DFT results

crystal, case, functional, remark, result
one Pb atom on a free-standing 1H-NbS2 monolayer with a top-bottom S vacancy pair at the closest possible separation, at the transition state for crossing the sheet, rev-vdW-DF2, -, perpendicular distance from the mid-plane of the sheet 0.17 Å; net atomic charge of Pb from Bader analysis 0.09 e; local magnetic moment on the Pb atom from Hirshfeld partitioning 0.00 μ_B; total spin moment M_tot 0.0 μ_B; nearest-neighbour Pb–Nb distance 2.77 Å; energy required to deform the sheet 2.51 eV
one Y atom on free-standing monolayer 1H-MoS2 with Nb in place of one Mo, at the transition state for passing through, r²SCAN+rVV10, -, perpendicular distance from the mid-plane of the sheet 0.00 Å; net atomic charge of Y from Bader analysis 1.58 e; local magnetic moment on the Y atom from Hirshfeld partitioning 0.07 μ_B; total spin moment M_tot 0.0 μ_B; nearest-neighbour Y–Mo distance 2.43 Å; nearest-neighbour Y–S distance 2.46 Å
one He atom on free-standing h-BN monolayer with a V2 divacancy, at the top of the permeation barrier, r²SCAN+rVV10, -, perpendicular distance to the sheet mid-plane 0.00 Å; lateral distance from the defect center 0.58 Å; net atomic charge of He from Bader analysis -0.02 e; nearest-neighbor distance from guest He to sheet N 1.92 Å; nearest-neighbor distance from guest He to sheet B 2.32 Å; mean in-plane displacement of the closest N atoms away from the guest (opening widening) 0.43 Å
one Si atom on free-standing graphene with a six-atom hole (one ring), at the transition state for passing through, r²SCAN+rVV10, "the top is no saddle, but the path's highest minimum", perpendicular distance to the sheet mid-plane 0.35 Å; net atomic charge of Si from Bader analysis 1.41 e; magnetic moment on Si within the projector augmented-wave sphere 0.04 μ_B; nearest-neighbor distance from guest Si to sheet C 1.90 Å; greatest distance by which a membrane atom is displaced 0.15 Å; host-sheet strain energy E_strain 0.41 eV